SrPd2As2 [P4/mmm, #123] / r2SCAN / formation energy -0.82 eV/atom
BaMn2Bi2 [P-3m1, #164] / r2SCAN / hole mass in the heaviest direction 1.35 mₑ / holes' distance to the next band at their edge 0.00 eV / electrons' least distance to the next band, among the states near their edge 0.77 eV / holes' least distance to the next band, among the states near their edge 0.00 eV
KBeP [P4/nmm, #129] / HSE06 / magnetic moment 0.00 μB/atom
Ta6AuIn [Pm-3] / r2SCAN / volume 18.1 Å³/atom